LiMn2O2(SO4)2 (space group P1) by hybrid DFT (HSE06) -> theoretical E_gap 1.6 eV
Li7H5O (space group Cmcm, No. 63) by hybrid DFT (HSE06) -> theoretical E_gap 4.7 eV
CsAgIrCl6 (space group P312, No. 149) by hybrid DFT (HSE06) -> theoretical E_gap 0.4 eV
C6H18I4N2Pb (space group P21/c, No. 14) by hybrid DFT (HSE06) -> theoretical E_gap 2.8 eV
C13H13CuKN2O3S (space group P-1, No. 2) by hybrid DFT (HSE06) -> theoretical E_gap 3.1 eV
CsKNaCl3 (space group P21/m, No. 11) by r2SCAN+rVV10 -> theoretical E_gap 5.3 eV
La3Pd3Ge8 (space group C2/m, No. 12) by DFT (r2SCAN) -> theoretical E_gap 0.0 eV
KCaYCl6 (space group P-31c, No. 163) by hybrid DFT (HSE06) -> theoretical E_gap 6.7 eV